1. Ta2Se (space group P4/nmm), (001) surface: vdW-DF-cx work function 3.85 eV
2. NaAg5 (space group P6/mmm), (11-21) surface: DFT-r2SCAN work function 3.88 eV